DFT results

When Ba2EuSb2 [P-3m1] is calculated with r2SCAN (remark: without LO-TO splitting), the highest-frequency Γ mode without LO–TO splitting is 122 cm^-1.